Simulation summary

Formula; System; Functional; Remark; Result
amorphous InGaZnO4; "O atom (bonded to 2 In and 1 Ga; 2.99 Å from the defect) at interstitial H (charge -1; as H on metal; nearest metals Zn at 1.7 Å, In at 1.9 Å, Zn at 2.7 Å, In at 2.9 Å and Ga at 3.3 Å)"; LAK on r2SCAN geometries; "such values missed their lab check; a learned potential made the glass; usually not the lowest form at this charge; includes a lasting rearrangement of the glass"; quadrupole coupling C_Q of ¹⁷O 5.50 MHz
amorphous In-Ga-Zn oxide (In:Ga:Zn = 4:2:3); "O atom (bonded to 1 In and 2 Ga; 3.44 Å from the defect) at interstitial H (charge -1; as a hydroxyl; nearest metals Zn at 2.5 Å, In at 2.7 Å, In at 2.7 Å, In at 2.9 Å and Ga at 3.1 Å)"; HSE06 on r2SCAN geometries; "such values missed their lab check; a learned potential made the glass; it may ionize in a larger cell; metals trap two of the electrons, and in HSE06 such forms are almost never as stable as charge +1"; quadrupole coupling C_Q of ¹⁷O 5.25 MHz
amorphous indium gallium zinc oxide with an atomic ratio of In:Ga:Zn = 2:2:1; O atom (bonded to 2 In and 1 Ga at 1.80 to 2.10 Å), defect-free, melt-quenched sample 2; HSE06 on r2SCAN geometries; "such values missed their lab check; a learned potential made the glass"; quadrupole coupling C_Q of ¹⁷O 5.43 MHz
glassy Ga2O3; "O atom (bonded to 3 Ga; 3.31 Å from the defect) at an O vacancy holding one H (charge +1; as H on metal; the missing O was bonded to 3 Ga; nearest metals Ga at 1.8 Å, Ga at 2.0 Å, Ga at 2.9 Å, Ga at 3.0 Å and Ga at 3.4 Å)"; LAK on r2SCAN geometries; "such values missed their lab check; a learned potential made the glass"; quadrupole coupling C_Q of ¹⁷O 5.41 MHz
amorphous ternary oxide containing indium and zinc in a mole ratio of 2 to 1; O atom (bonded to 4 Zn at 1.90 to 2.11 Å), defect-free, melt-quenched sample 1; HSE06 on r2SCAN geometries; "such values missed their lab check; a learned potential made the glass"; quadrupole coupling C_Q of ¹⁷O 2.91 MHz
amorphous In-Zn oxide (In:Zn = 1:1); "O atom (bonded to 3 In and 1 Zn; 2.60 Å from the defect) at an O vacancy holding two H (charge +2; as one H on metal and a hydroxyl; the missing O was bonded to 4 In; nearest metals In at 1.9 Å, In at 2.2 Å, In at 2.3 Å, In at 2.3 Å and Zn at 3.5 Å)"; HSE06 on r2SCAN geometries; "such values missed their lab check; a learned potential made the glass; the sign means little, as η is near 1"; quadrupole coupling C_Q of ¹⁷O 2.93 MHz
amorphous indium gallium zinc oxide with an atomic ratio of In:Ga:Zn = 4:1:1; "O atom (bonded to 3 In; 2.41 Å from the defect) at interstitial H (charge +1; as a hydroxyl; nearest metals In at 2.3 Å, In at 2.6 Å, Zn at 2.6 Å, In at 2.6 Å and In at 2.8 Å)"; LAK on r2SCAN geometries; "such values missed their lab check; a learned potential made the glass"; quadrupole coupling C_Q of ¹⁷O 4.85 MHz
amorphous indium gallium zinc oxide with an atomic ratio of In:Ga:Zn = 3:1:1; "O atom (bonded to 2 In and 1 Ga; 3.29 Å from the defect) at interstitial H (charge +1; as a hydroxyl; nearest metals In at 2.4 Å, In at 2.8 Å, Zn at 2.8 Å, In at 2.8 Å and In at 2.9 Å)"; HSE06 on r2SCAN geometries; "such values missed their lab check; a learned potential made the glass"; quadrupole coupling C_Q of ¹⁷O 5.35 MHz
amorphous ternary oxide containing indium and zinc in a mole ratio of 1 to 5; "O atom (bonded to 5 Zn; 3.61 Å from the defect) at interstitial H (charge -1; as a hydroxyl; nearest metals In at 2.3 Å, Zn at 2.4 Å, Zn at 2.5 Å, Zn at 2.5 Å and Zn at 2.6 Å)"; LAK on r2SCAN geometries; "such values missed their lab check; a learned potential made the glass; metals trap two of the electrons, and in HSE06 such forms are almost never as stable as charge +1; the sign means little, as η is near 1"; quadrupole coupling C_Q of ¹⁷O -0.97 MHz
amorphous ternary oxide containing indium and gallium in a mole ratio of 3 to 1; "O atom (bonded to 1 In and 2 Ga; 3.20 Å from the defect) at an O vacancy (charge 0; the missing O was bonded to 2 In and 1 Ga; nearest metals Ga at 1.6 Å, In at 2.0 Å, In at 2.6 Å, In at 2.9 Å and In at 3.7 Å)"; LAK on r2SCAN geometries; "such values missed their lab check; a learned potential made the glass"; quadrupole coupling C_Q of ¹⁷O 3.62 MHz
amorphous indium gallium zinc oxide with an atomic ratio of In:Ga:Zn = 2:1:1; "O atom (bonded to 2 In, 1 Ga and 1 Zn; 2.93 Å from the defect) at an O vacancy holding two H (charge +2; as one H on metal and a hydroxyl; the missing O was bonded to 4 In; nearest metals In at 2.0 Å, In at 2.3 Å, In at 2.4 Å, In at 2.7 Å and In at 3.6 Å)"; HSE06 on r2SCAN geometries; "such values missed their lab check; a learned potential made the glass"; quadrupole coupling C_Q of ¹⁷O -2.58 MHz
amorphous ternary oxide containing indium and zinc in a mole ratio of 1 to 3; "O atom (bonded to 4 Zn; 3.02 Å from the defect) at an O vacancy holding one H (charge -1; as H on metal; the missing O was bonded to 4 Zn; nearest metals Zn at 1.3 Å, Zn at 1.7 Å, Zn at 1.7 Å, Zn at 2.8 Å and In at 3.3 Å)"; LAK on r2SCAN geometries; "such values missed their lab check; a learned potential made the glass; it may ionize in a larger cell; metals trap two of the electrons, and in HSE06 such forms are almost never as stable as charge +1; includes a lasting rearrangement of the glass"; quadrupole coupling C_Q of ¹⁷O 2.54 MHz
amorphous indium gallium zinc oxide with an atomic ratio of In:Ga:Zn = 1:3:2; "O atom (bonded to 1 In, 1 Ga and 1 Zn; to 1 In, 1 Ga and 2 Zn without the defect; 2.49 Å from the defect) at an O vacancy holding one H (charge -1; as H on metal; the missing O was bonded to 2 In, 1 Ga and 1 Zn; nearest metals In at 2.0 Å, In at 2.2 Å, Ga at 2.2 Å, Zn at 2.3 Å and Ga at 3.5 Å)"; LAK on r2SCAN geometries; "such values missed their lab check; a learned potential made the glass; metals trap two of the electrons, and in HSE06 such forms are almost never as stable as charge +1"; quadrupole coupling C_Q of ¹⁷O 4.16 MHz
amorphous ternary oxide containing indium and gallium in a mole ratio of 1 to 1; O atom (bonded to 2 In and 2 Ga at 1.88 to 2.40 Å), defect-free, melt-quenched sample 4; r2SCAN with semicore states; "such values missed their lab check; a learned potential made the glass"; quadrupole coupling C_Q of ¹⁷O -2.10 MHz
amorphous indium gallium zinc oxide with an atomic ratio of In:Ga:Zn = 2:1:2; "O atom (bonded to 2 In and 2 Zn; 2.93 Å from the defect) at interstitial H (charge +1; as a hydroxyl; nearest metals In at 2.5 Å, In at 2.7 Å, In at 2.8 Å, Zn at 2.8 Å and In at 2.9 Å)"; LAK on r2SCAN geometries; "such values missed their lab check; a learned potential made the glass; includes a lasting rearrangement of the glass; the sign means little, as η is near 1"; quadrupole coupling C_Q of ¹⁷O 2.89 MHz
glassy In2O3; "O atom (bonded to 4 In; 2.76 Å from the defect) at an O vacancy (charge 0; the missing O was bonded to 4 In; nearest metals In at 1.6 Å, In at 1.8 Å, In at 2.4 Å, In at 2.5 Å and In at 3.7 Å)"; LAK on r2SCAN geometries; "such values missed their lab check; a learned potential made the glass"; quadrupole coupling C_Q of ¹⁷O 1.63 MHz
amorphous In-Ga-Zn oxide (In:Ga:Zn = 2:1:3); "O atom (bonded to 1 In and 3 Zn; 3.40 Å from the defect) at interstitial H (charge -1; as a hydroxyl; nearest metals Zn at 2.3 Å, Zn at 2.4 Å, Zn at 2.5 Å, In at 2.5 Å and Zn at 2.7 Å)"; r2SCAN meta-GGA; "such values missed their lab check; a learned potential made the glass; it may ionize in a larger cell; metals trap two of the electrons, and in HSE06 such forms are almost never as stable as charge +1; includes a lasting rearrangement of the glass"; "quadrupole coupling C_Q of ¹⁷O 3.56 MHz; field-gradient asymmetry η 0.65"
amorphous indium gallium zinc oxide with an atomic ratio of In:Ga:Zn = 5:1:3; "O atom (bonded to 3 In and 1 Zn; 3.62 Å from the defect) at interstitial H (charge -1; as H on metal; nearest metals In at 1.8 Å, In at 2.1 Å, Zn at 2.3 Å, In at 3.2 Å and In at 3.3 Å)"; HSE06 on r2SCAN geometries; "such values missed their lab check; a learned potential made the glass; usually not the lowest form at this charge; includes a lasting rearrangement of the glass; the sign means little, as η is near 1"; quadrupole coupling C_Q of ¹⁷O -2.26 MHz
amorphous indium gallium zinc oxide with an atomic ratio of In:Ga:Zn = 1:1:2; "O atom (bonded to 2 In and 2 Zn; 2.96 Å from the defect) at an O vacancy holding two H (charge +2; as one H on metal and a hydroxyl; the missing O was bonded to 1 In, 1 Ga and 2 Zn; nearest metals In at 2.0 Å, Zn at 2.2 Å, Zn at 2.4 Å, Ga at 2.6 Å and Zn at 3.5 Å)"; HSE06 on r2SCAN geometries; "such values missed their lab check; a learned potential made the glass; includes a lasting rearrangement of the glass"; quadrupole coupling C_Q of ¹⁷O -3.14 MHz
amorphous ternary oxide containing gallium and zinc in a mole ratio of 1 to 2; O atom (bonded to 2 Ga and 1 Zn at 1.89 to 1.92 Å), defect-free, melt-quenched sample 1; LAK on r2SCAN geometries; "such values missed their lab check; a learned potential made the glass"; quadrupole coupling C_Q of ¹⁷O -3.20 MHz
amorphous indium gallium zinc oxide with an atomic ratio of In:Ga:Zn = 3:1:2; "O atom (neighbours Ga at 1.89 Å (which has 4 O), Zn at 2.00 Å (3 O), In at 2.20 Å (6 O), In at 2.41 Å (6 O); 2.61 Å from the defect) at an O vacancy holding one H (charge +1; as H on metal; the missing O was bonded to 3 In and 1 Zn; nearest metals Zn at 1.7 Å, In at 2.2 Å, In at 2.5 Å, In at 2.6 Å and In at 3.4 Å)"; r2SCAN meta-GGA; "such values missed their lab check; a learned potential made the glass; includes a lasting rearrangement of the glass"; "quadrupole coupling C_Q of ¹⁷O 3.07 MHz; field-gradient asymmetry η 0.28"